Calculated properties

DFT-HSE06 run on wurtzite gallium nitride, Cu_Ga center, charge +1, spin 3/2, about C3v symmetry, nucleus: Ga with 4 N at 1.93 to 1.98 Å, 3.2 Å from the atom with the most spin, mean of 3 alike (remark: the isotropic part lacks core polarization) finished: principal ⁶⁹Ga hyperfine value (smallest in size) = -18.7 MHz, principal ⁶⁹Ga hyperfine value (middle in size) = -21.9 MHz, principal ⁶⁹Ga hyperfine value (largest in size) = -22.6 MHz